Calculated properties

G0W0 with the Bethe-Salpeter equation (from r2SCAN) run on Au2Rb3Br [I4/mmm] finished: calculated optical gap E_opt from G_0W_0 plus the Bethe-Salpeter equation = 4.00 eV, lowest direct excitonic transition energy from G₀W₀ and the Bethe–Salpeter equation = 4.08 eV, calculated excitonic binding energy entering the optical bandgap = 0.86 eV
G0W0 with the Bethe-Salpeter equation (from r2SCAN) run on W2K2O7 [P21/c] (remark: estimated for the indirect exciton, with the direct one at 4.11 eV) finished: calculated optical gap E_opt from G_0W_0 plus the Bethe-Salpeter equation = 3.42 eV
G0W0 with the Bethe-Salpeter equation (from r2SCAN) run on Na2B14P2O5N14H2 [P-1] finished: calculated optical gap E_opt from G_0W_0 plus the Bethe-Salpeter equation = 5.85 eV, lowest direct excitonic transition energy from G₀W₀ and the Bethe–Salpeter equation = 5.94 eV, calculated excitonic binding energy entering the optical bandgap = 0.87 eV
G0W0 with the Bethe-Salpeter equation (from r2SCAN) run on LiTiO5As [C2/c] finished: calculated optical gap E_opt from G_0W_0 plus the Bethe-Salpeter equation = 3.97 eV, lowest direct excitonic transition energy from G₀W₀ and the Bethe–Salpeter equation = 3.97 eV, calculated excitonic binding energy entering the optical bandgap = 0.97 eV